Pb (Fm-3m), (001) surface, 7.4 Å film
functional: WC
remark: doubtful: it includes the strain energy of another functional's geometry
surface energy γ: 0.49 J m⁻²
experiment: Pb (fcc, Fm-3m): mean surface energy 0.6 J/m²

rhombohedral BeP2Si (R3m), (11-20) face, 5.4 Å film
functional: PET-OMat-S (machine-learned potential)
surface energy γ: 0.97 J m⁻²

ScInN2 (C2/m), (010) surface, 4.9 Å film
functional: PBE
surface energy γ: 2.13 J m⁻²

wurtzite MgTe, (11-20) face, 6.8 Å film
functional: r²SCAN+rVV10
remark: doubtful: it includes the strain energy of another functional's geometry
surface energy γ: 0.45 J m⁻²

rhombohedral As4CdIn4S (R3m), (11-20) face, 8.7 Å film
functional: PET-OMAD-S (machine-learned potential)
surface energy γ: 0.49 J m⁻²

fcc Ir, (111) face, 6.7 Å film
functional: MEAM (force field)
surface energy γ: 2.84 J m⁻²

trigonal ordered Cd0.5Zn0.5Se (P3m1), (11-20) face, 6.2 Å film
functional: PET-MAD-S 1.6 (machine-learned potential)
surface energy γ: 0.35 J m⁻²

In2GaP3 (I-4m2), (100) surface, 8.1 Å film
functional: PBE+D3(BJ)
remark: doubtful: it includes the strain energy of another functional's geometry
surface energy γ: 0.86 J m⁻²

L10 FeNi, (110) face, 8.9 Å film
functional: PBE
surface energy γ: 2.34 J m⁻²

MnP-type PdSn, (001) face, 12.6 Å film
functional: PET-OMAD-S (machine-learned potential)
surface energy γ: 1.01 J m⁻²

layered LiTiO2 (R-3m), (11-20) surface, 7.2 Å film
functional: MACE-MPA-0 (machine-learned potential)
surface energy γ: 1.20 J m⁻²

monoclinic Te4Ti3 (C2/m), (001) face, 6.2 Å film
functional: PET-OMat-S (machine-learned potential)
surface energy γ: 0.61 J m⁻²

tetragonal Ca3CdO4 (P4/mmm), (110) face, 7.1 Å film
functional: SevenNet-l3i5 (machine-learned potential)
surface energy γ: 0.61 J m⁻²

AlHfN2F (P-6m2), (11-20) surface, 8.3 Å film
functional: optB88-vdW
remark: doubtful: it includes the strain energy of another functional's geometry
surface energy γ: 1.45 J m⁻²

rhombohedral Al4Mg (R-3m), (10-11) face, 5.0 Å film
functional: PET-MAD-S 1.6 (machine-learned potential)
surface energy γ: 0.86 J m⁻²

orthorhombic Ni3Pd2 (Immm), (001) face, 19.9 Å film
functional: MEAM (force field)
surface energy γ: 1.82 J m⁻²